Calculated properties

Cl6 Sn1 Tl2 in Fm-3m was studied in GW (G0W0 from PBE), where its calculated band gap equals 4.25 eV. Bi1 P1 Sr2 Zn1 in Cmc2_1 (4 GPa) was studied in r²SCAN (remark: doubtful: the gap is so narrow that the bands may be crossed or inverted), where its calculated band gap equals 0.13 eV. Bi2 Sb4 Se1 Te8 in Cm (ε_biax = +3.6% in the (001) plane, all other strains zero) was studied in GW (G0W0 from r2SCAN), where its calculated band gap equals 0.53 eV. Within PBEsol+DMFT, Co3 Ga1 Ru2 in Cmmm is found to have a calculated band gap of 0.00 eV. Within LAK, ordered Cd0.375Zn0.625S0.75Se0.25 in P3m1 is found to have a calculated band gap of 1.71 eV. Ba2ScBiTi2O9 in Cmmm was studied in TASK, where its calculated band gap equals 3.15 eV. Within rMGGAC, NiAs-type NbS (uniaxial [11-20] strain of -0.75%) is found to have a calculated band gap of 0.00 eV. Within r²SCAN, Co1 Pt1 Ti1 Zn1 in F-43m (lattice fixed to that of TiCoNiZn) is found to have a calculated band gap of 0.00 eV. ordered CdSnS0.5Te1.5 in P4mm was studied in v2-sregTM, where its calculated band gap equals 0.00 eV. Within AM05, Mo3GaC2 in P63/mmc (on the lattice of Cr3GaC2) is found to have a calculated band gap of 0.00 eV. Co2Ag2CuIr in C2/m was studied in HSEsol, where its calculated band gap equals 0.00 eV. Within HLE16, delafossite CuInO2 is found to have a calculated band gap of 1.11 eV. In1 Lu2 Si2 in Immm was studied in r2SCAN+SOC, where its calculated band gap equals 0.00 eV. Sn4Zn4Te3Se5 in Cmm2 (Cmm2 order with 58% unlike pairs) was studied in HSE06, where its calculated band gap equals 0.00 eV. Within DD-r2SCANH, C1 O2 in P4_2/mnm (2 GPa) is found to have a calculated band gap of 11.57 eV. Fe3Ir in P4/mmm (+1.2% biaxial strain in the (001) plane) was studied in PBEsol+SOC, where its calculated band gap equals 0.00 eV.